Computed values

compound, case, functional, remark, "Δz(Al), outward positive [Å]", number of unbroken bonds between the Al atom and the surface
bare a-Al2O3, "top Al atom (originally bonded to 3 O) carrying 1 OCH3 (the surface has 1 H on its O atoms), 1.11 nm² surface cell", r²SCAN+rVV10, one patch of a glass that a learned potential made, -0.90, 4